{"compound": "Os2Sb2TeS", "space_group": "P-1", "method": "HSE06", "calculated energy band gap [eV]": 1.3}